We ran r2SCAN+rVV10 on the reaction NMe3 → C3H8N* + H* (by C-H scission; NMe3 = trimethylamine) on Ru (0001), bare (A = 1.01 nm² per cell) (remark: not checked against measurements) and found that its ΔEr for forming the adsorbed products from the non-interacting reactants, with the surface annealed is -1.97 eV.

We ran LDA on r2SCAN+rVV10 geometries on a freestanding anatase-phase (I41/amd) TiO2 nanosheet with (100) faces and 8 cation layers (cell: 2×1, cell area: 72 Å², H2O uptake: 7 per face per cell) (remark: not checked against measurements; these methods wrongly put other TiO2 phases below rutile) and found that its formation energy from bulk rutile (P42/mnm) and free H2O molecules at 0 K is -309.6 meV per cation and its ΔE_bulk of the parent crystal vs. rutile (P42/mnm) is -35.8 meV per cation.

We ran ωB97M-V/SMD//B3LYP-D4 on the aqueous cleavage of the Si-O bond of SiF3-OPO(OH)2 (a cluster model of phosphosilicate glass) by HF (3 further explicit waters, etchant at 1 mol/L, associative path) (remark: this method missed its lab check) and found that its free energy of the pre-reaction complex with respect to the isolated reactants at 25 °C is -1.4 kJ mol⁻¹, its ΔG‡(TS1) vs. separated reactants (Si–F formation + H transfer, 25 °C) is 1.6 kJ mol⁻¹, its relative Gibbs energy of intermediate 1 (adduct, 25 °C, separated reactants = 0) is -44.2 kJ mol⁻¹, its Gibbs energy of the Si–O bond-forming transition state (TS2) at 25 °C measured from the reactants at infinite separation is -32.4 kJ mol⁻¹, its ΔG(IM2) relative to isolated reactants (adduct, T = 25 °C) is -57.6 kJ mol⁻¹ and its free energy of the H-transfer transition state TS3 relative to the isolated reactants at 25 °C is -18.0 kJ mol⁻¹.

We ran TASK on r2SCAN geometries on InAs (F-43m) at a substitutional Se doping level of 6.6×10²⁰ cm⁻³ (As-site dopant fraction x = 3.7%) (regular array of uncharged dopant atoms, r2SCAN+rVV10-optimized cell of the undoped host, spin-orbit effects omitted) (remark: the same calculation in HSE06 missed its lab check) and found that its optical band gap widening of the undoped host with the same number of electrons in the rigid-band model is 1.403 eV, its optical effective mass m*_opt from rigidly filling the undoped host's conduction band with as many electrons is 0.264 m_0 and its unscreened plasma frequency ħω_p (rigid-band model of the undoped host, same electron density) is 1.85 eV.

When the gas-phase dissociative ionization e⁻ + BCl2(OtBu) → BCl(OtBu)⁺ + Cl + 2 e⁻ is calculated with PBE0-D3(BJ)//ωB97X-D3(BJ) (remark: not checked against measurements), the thermochemical reaction threshold ΔE(0 K) is 11.15 eV.

When one impact of a neutral 6.8 eV Xe atom on clean (111)-oriented platinum surface (incident angle 30° (0° = normal), undeflected path 1.38 Å from one Pt and 1.12 Å from a second, both in the topmost layer, sample at 0 K, frame with the highest force on the projectile) is calculated with RPBE on r2SCAN geometries (remark: not checked against measurements; one trajectory, not a mean), the relative potential energy (reference: substrate at rest, projectile far from the surface) is 4.05 eV.

When gaseous Rh(MeCp)(cod) (name: (1,5-cyclooctadiene)(methylcyclopentadienyl)rhodium) is calculated with ωB97X-D3(BJ), the zero-point vibrational energy (ZPVE) is 8.110 eV.

When a ferromagnetic Ni(100) slab with one O-for-Ni substitution 3.4 Å below the surface (off-site relaxation of O) is calculated with rev-vdW-DF2, the O z-coordinate relative to the top atoms of the clean slab (positive towards vacuum) is -3.89 Å, the shift of O from its lattice site is 0.84 Å, the nearest-neighbor O–Ni distance is 1.87 Å, the O Bader charge is -0.85 e, the change in the slab's magnetic moment is -0.4 μB and the largest shift in a host atom's position is 0.07 Å.

We ran PBEsol ΔSCF on r2SCAN+rVV10 geometries on a surface Cu atom (bonded to 9 Cu, and to Br of the adsorbate; level with the adsorbate-free surface's top heavy atom; one of 3 alike) beside reacted HBr (split into Br (on Cu) and H (on Cu)) on bare (111)-oriented copper surface (adsorbed at a surface density of 1.14 × 10¹⁴ per cm²) (remark: other products may be lower) and found that its binding energy of the Cu 2p3/2 photoemission line (zero at the Fermi level, calibrated using one measured line) is 932.61 eV and its Cu 2p3/2 CLS relative to the substrate component is -0.20 eV.

When an O atom (bonded to 3 Al at 1.76 to 2.08 Å; 4.8 Å from the defect's centre; 3.5 Å into the amorphous Al2O3 from the interface) at an O vacancy (charge 0; 5.4 Å into the amorphous Al2O3 from the interface) in a stack of amorphous Al2O3 film on a β-Ga2O3(-201) substrate is calculated with HSE06 ΔSCF (remark: atoms' shifts narrowly missed their lab check; one small model of the interface; the glass has partly ordered), the change in the same atom's O 1s binding energy on introducing the defect is -0.07 eV.

When the gas-phase dissociation Si(O)HMe⁺ → Si(O)Me + H⁺ is calculated with ωB97M-V//ωB97X-D3(BJ) (remark: not checked against measurements; the ion is at best metastable), the fragmentation energy at 0 K is 7.17 eV.

When perovskite CaTiO3 with 1 Ta for Ti and 1 N for O in 8 formula units (lowest arrangement found, stress-free, space group P1, pseudocubic axes a ≤ b ≤ c) is calculated with LDA (remark: not checked against measurements; functionals disagree on how polar it is; the cell is polar, so this may be a frozen ferroelectric's response; includes local shifts around the defects), the ionic polarisation using formal charges is 2.2 μC cm⁻².

We ran RPBE//rev-vdW-DF2 on the reaction MoOCl4* → MoCl4* + O* on Mo(110) precovered with 5.3 Cl per nm² (1.12 nm² cell) (remark: the saddle has no imaginary mode on a rigid slab; the layer rearranges into a higher form than its reference, and a lower one may exist; the barrier may be too low, as DFT didn't follow the whole path) and found that its ETS − E(gas-phase reactant) is -1.40 eV and its transition-state energy relative to that on the clean surface, both referenced to the gas phase is 2.36 eV.

We ran harmonic transition-state theory on rev-vdW-DF2 on the reaction SiF* → F* + Si* on Si-terminated C49-TiSi2(021) (axes a < c < b) (remark: this method missed its lab check on barriers; the surface itself rearranges) and found that its log10(k1/s⁻¹), forward step, T = 200 °C is 0.6, its log10(k1/s⁻¹), forward step, T = 300 °C is 2.7, its log10(k1/s⁻¹), forward step, T = 400 °C is 4.2 and its log10 of the reverse reaction rate per site in s⁻¹ at unit coverages and 300 °C is 4.5.

When the etch step (*Si)2CF2 + HF(g) → (*Si)CHF2 + *SiF (HF breaking the C-Si back bond; once the site has reacted with 1 F2; C in place of the reacting Si atom) on Si(100)(2×1) with two F atoms per dimer (one on each Si) (simulation cell of 1.18 nm²) is calculated with HSE06-D3(BJ)//r2SCAN+rVV10 with a ωB97M-V cluster correction (remark: not checked against measurements), the adsorption energy E_ads before reaction (negative = exothermic) is -0.26 eV and the E(product) − E(separated reactants) is -1.22 eV.

When CH3NC(CH2)NCH3(a) → CH3NC(CH2)NCH2(a) + H(a) on the Si-terminated (111) face of NiSi2 is calculated with optB88-vdW//rev-vdW-DF2 (remark: the same calculation in rev-vdW-DF2 missed its lab check; the barrier may be too low, as DFT didn't follow the whole path), the forward barrier Ea,fwd, referenced to the adsorbed reactant is 1.12 eV.

We ran scalar-relativistic MP2 on a free pair of neutral sulfur and cobalt atoms (head-on impact, CM-frame energies, lowest electronic state obtained) (remark: not checked against measurements; far from CCSD(T), as second order isn't enough) and found that its turning-point distance for a collision energy of 30 eV is 1.103 Å.

When a full inhibitor layer of CF3C2H4SH (bound by CF3C2H4SH → C3H4SF3* + ½ H2) on bare W(110) (1.48 nm² cell, 6.1 molecules per nm²) is calculated with r2SCAN+rVV10 (remark: its electronic state is in doubt), the mean d_S-W at the adsorbate-surface interface is 2.53 Å, the average Bader charge on each molecule's largest adsorbed fragment is -0.60 e and the Δμ per cell vs. the uninhibited surface (positive for positive end outward) is -0.35 e Å.

When the splitting of SiFN(CH3)2* into N(CH3)2* and SiF* on the tetragonal WSi2(112) surface with silicon as the outermost layer is calculated with r2SCAN+rVV10//rev-vdW-DF2 (remark: the same calculation in rev-vdW-DF2 missed its lab check; the surface itself rearranges), the forward barrier Ea,fwd, referenced to the adsorbed reactant is 0.13 eV.

When the reaction Ru(cymene)(chd·H)* + H2 → RuH(cymene)(chd·H)* + H* (with that H on an atom that held the fragment) on methylated amorphous SiO2 (a model of SiOCH), with 2.8 Si-CH3 and 1.4 OH per nm², carrying the product of O-H* + Ru(cymene)(chd) → O-Ru(cymene)(chd·H)* (A = 1.45 nm² per cell) is calculated with ωB97M-V//r2SCAN+rVV10 (remark: not checked against measurements; a lower path may exist; one patch of a glass that a learned potential made; the slab may have a lower form), the activation energy Ea referenced to the adsorbed state is 1.11 eV and the ΔE‡ relative to the separated reactants is 1.01 eV.

We ran ωB97M-V//ωB97X-D3(BJ) on the gas-phase ion-pair formation e⁻ + RuCp(allyl)(CO) → Ru(allyl)(CO)⁺ + Cp⁻ + e⁻ (remark: not checked against measurements) and found that its thermochemical reaction threshold ΔE(0 K) is 9.47 eV.

When the gas-phase dissociative electron attachment e⁻ + TaH2F2 → TaHF2⁻ + H is calculated with B2GP-PLYP-D3(BJ)//ωB97X-D3(BJ) (remark: not checked against measurements), the thermochemical reaction threshold ΔE(0 K) is 2.15 eV.

When the gas-phase dissociation AlH2(nBu) → AlH2 + nBu is calculated with CCSD(T)//ωB97X-D3(BJ) (remark: not checked against measurements), the dissociation energy at 0 K is 3.33 eV.

We ran r2SCAN on a defect pair of a silicon-on-gallium substitution and a missing arsenic atom in zinc blende gallium monoarsenide (M_tot = 1 μ_B at q = +1, M_tot = 0 μ_B at q = 0) (remark: one charge is never the lowest (negative U); such values missed their lab check) and found that its photoluminescence linewidth at 0 K for recombination of a conduction-band electron with the defect in charge state +1 is 0.17 eV.

We ran HSE06 on a rhodium-on-hafnium substitution in hafnium zirconate in Pc (alloy with ordered site occupancies, energetically preferred defect structure taken separately for each charge) (remark: not checked against measurements) and found that its V_rel (q = +1, EF = VBM) is 1.1 Å3 and its ΔV_rel (q = +1, EF = EC) is 2.9 Å3.

We ran r2SCAN+rVV10 on P21/c Hf0.5Zr0.5O2 with 6.25% of the cations replaced by Ga, charge-balanced by O vacancies at 1.56% site concentration (in-plane cell vectors of the polar phase's (001) plane scaled by +2% biaxial strain, own orientation of lowest energy, one special quasi-random Hf15Zr15Ga2O63 cell) and found that its average effective coordination number of O is 3.3 and its average bond length lav of O is 2.119 Å.

When a Ga atom (bonded to 4 O at 1.80 to 1.98 Å) in amorphous oxide with a metal composition of In:Ga:Zn = 1:3:6 (quenched structure 2, no defects) is calculated with r2SCAN (remark: such values missed their lab check; a learned potential made the glass), the C_Q (e²qQ/h) of ⁷¹Ga is 30.2 MHz and the EFG asymmetry parameter η is 0.35.

We ran PBEsol + Boltzmann transport with a constant mean free path on intermetallic SrAu5 in P6/mmm (r2SCAN-relaxed structure) (remark: the same calculation in r2SCAN missed its lab check) and found that its Hall carrier concentration nH at 295 K (from the magnitude of the mean RH) is 1.85 ×10²² cm⁻³ and its Hall mobility μH at 295 K per nanometer of mean free path is 2.46 cm² V⁻¹ s⁻¹.

We ran HSE06 ΔSCF on r2SCAN+rVV10 geometries on an I atom (bonded to 3 Zn of the surface) of reacted SiH2I2 (split into H2ISi (on O) and I (on Zn)) on bare a-InGaZnO4 (adsorbed at a surface density of 0.86 × 10¹⁴ per cm²) (remark: its lab check passed, but had no case like this; one small patch, and a learned potential made the glass; other products may be lower) and found that its I 3d5/2 XPS binding energy referred to the vacuum level of the surface before adsorption and calibrated to a single measured peak is 626.67 eV.

We ran CCSD(T)//ωB97X-D3(BJ) on the gas-phase dissociative electron attachment e⁻ + dmbd → CH3C(CH2)CCH2 + CH3⁻ (parent molecule: 2,3-dimethyl-1,3-butadiene) (remark: not checked against measurements) and found that its thermochemical reaction threshold ΔE(0 K) is 3.87 eV.

We ran r2SCAN on S substituting for Mo at the coincidence interface of tetragonal MoSi2(110) with β-Si3N4(0001) (substitution at the most open Mo site, coverage one solute per 0.53 nm², 3 and 1 surface cells matched, relative rotation 29.9°, Si3N4 strained 3.1% and 2.8%) (remark: not checked against measurements; an idealized interface, with no sites tried inside the Si3N4) and found that its segregation energy from substitutional solution in the MoSi2 bulk (negative when the solute is bound) is -5.05 eV.

When a Ga atom (neighbours O at 1.82, 1.87 and 1.90 Å; H at 1.73 Å; nearest metal Ga at 2.59 Å; 1.63 Å from the defect) at an O vacancy holding one H (charge 0; as H on metal; the missing O was bonded to 2 Ga and 1 Zn; nearest metals Ga at 1.6 Å, Ga at 1.9 Å, Zn at 2.2 Å, Ga at 3.2 Å and Ga at 3.3 Å) in amorphous oxide with a metal composition of In:Ga:Zn = 1:3:2 is calculated with LAK on r2SCAN geometries (remark: not checked against measurements; a learned potential made the glass; the isotropic part lacks core polarization; this form is never the stable one in HSE06), the A_iso(⁶⁹Ga) is 101 MHz, the ⁶⁹Ga hyperfine tensor principal component with the smallest absolute value is 70.0 MHz, the ⁶⁹Ga HFC tensor principal value of intermediate magnitude is 72.0 MHz and the ⁶⁹Ga hyperfine principal value (largest in magnitude) is 163 MHz.